DFT results

formula, space group, functional, remark, formation energy referenced to the R-3m phases of Hf2MnCo3 and Hf2MnFe3 [meV atom⁻¹]
Hf4Mn2Fe5Co, C2/m, r²SCAN, doubtful, -14.09